Formula & Space group & Method & Mean bond length between the Ni site and its 10 nearest neighbours [Å] \\
\hline
In$_{3}$PtNi & P2/m & r2SCAN & 2.799 \\